First-principles data

At the r²SCAN level, the (112) surface of ZrBi2 (space group I4/mcm, No. 140) shows a specific surface energy of 0.79 J/m^2. According to r²SCAN, the (112) surface of Ba3SiO5 (space group I4/mcm, No. 140) has a specific surface energy of 0.78 J/m^2. At the r²SCAN+rVV10 level, the (100) surface of Li3SbSe4 (space group Pna21, No. 33) shows a specific surface energy of 0.33 J/m^2. According to r²SCAN+rVV10, the (010) surface of Rb2GeCl4 (space group Pnma, No. 62) has a specific surface energy of 0.22 J/m^2. At the r²SCAN level, the (310) surface of HfGeO4 (space group I41/amd, No. 141) shows a specific surface energy of 1.25 J/m^2. At the r²SCAN+rVV10 level, the (011) surface of Cs2GeCl4 (space group P21212, No. 18) shows a specific surface energy of 0.19 J/m^2. At the r²SCAN level, the (132) surface of TiTaFeCoAs2 (space group Pmm2, No. 25) (nonmagnetic calculation) (remark: may be polar) shows a specific surface energy of 2.31 J/m^2. At the r²SCAN level, the (110) surface of DyPaO4 (space group Fd-3m, No. 227) shows a specific surface energy of 1.28 J/m^2. At the r²SCAN level, the (131) surface of Zr2TaC2 (space group C2/c) shows a specific surface energy of 2.03 J/m^2. According to r²SCAN, the (110) surface of SnGeSi2 (space group I-42d) has a specific surface energy of 1.21 J/m^2. At the r²SCAN level, the (20-21) surface of La3Ni2RuAl3 (space group P-62m, No. 189) (nonmagnetic calculation) shows a specific surface energy of 1.10 J/m^2. According to r²SCAN, the (11-20) surface of Li3N (space group P63/m, No. 176) has a specific surface energy of 0.65 J/m^2. According to r²SCAN, the (110) surface of ferroelectric KH2PO4 has a specific surface energy of 0.29 J/m^2. According to GGA-PBEsol, the (130) surface of Ta15C13 (space group Immm, No. 71) has a specific surface energy of 1.95 J/m^2. At the r²SCAN level, the (711) surface of Ca3Nb4O12F2 (space group C2/c, No. 15) shows a specific surface energy of 0.90 J/m^2. At the GGA-PBEsol level, the (101) surface of Sr2NiBi (space group Pnma) shows a specific surface energy of 0.60 J/m^2. At the r²SCAN+rVV10 level, the (210) surface of Cs2K2PdTe2Cl2 (space group Pbam) (remark: may be polar) shows a specific surface energy of 0.35 J/m^2. At the r²SCAN level, the (110) surface of LiCuP2N4 (space group I-4, No. 82) shows a specific surface energy of 2.26 J/m^2. According to r²SCAN, the (001) surface of ZrZn3Al4 (space group P4/mmm, No. 123) has a specific surface energy of 1.01 J/m^2. According to r²SCAN, the (021) surface of La2TiN3 (space group C2/c, No. 15) has a specific surface energy of 1.07 J/m^2. At the r²SCAN+U level, the (0001) surface of BaMnO2 (space group P3121, No. 152) shows a specific surface energy of 0.97 J/m^2. According to r²SCAN, the (21-30) surface of Y3SnN (space group P63/mmc) has a specific surface energy of 1.02 J/m^2. At the r²SCAN level, the (111) surface of Y5Ir4Ge10 (space group P4/mbm) shows a specific surface energy of 1.46 J/m^2. At the GGA-PBEsol level, the (110) surface of HfZr2N3 (space group I4/mmm, No. 139) shows a specific surface energy of 1.63 J/m^2. At the r²SCAN level, the (110) surface of Co3FeN4 (space group P-43m, No. 215) shows a specific surface energy of 1.50 J/m^2. According to r²SCAN+rVV10, the (0001) surface of Nb2Sn2C (space group R-3m) has a specific surface energy of 0.68 J/m^2. According to r²SCAN+rVV10, the (10-11) surface of Li4HgSn3F18 (space group R-3, No. 148) has a specific surface energy of 0.62 J/m^2. At the r²SCAN level, the (311) surface of Ta2ReOs4GeB2 (space group P4/mbm) shows a specific surface energy of 2.84 J/m^2. At the r²SCAN level, the (131) surface of BaBiO2(NO3) (space group Cm, No. 8) shows a specific surface energy of 0.41 J/m^2. At the r²SCAN+rVV10 level, the (301) surface of CsTaSb2 (space group I-42d, No. 122) shows a specific surface energy of 0.38 J/m^2. At the r²SCAN level, the (101) surface of Sc2P3N7 (space group P-421m, No. 113) shows a specific surface energy of 1.74 J/m^2. According to r²SCAN, the (110) surface of MnPtCd (space group Imm2) has a specific surface energy of 1.15 J/m^2.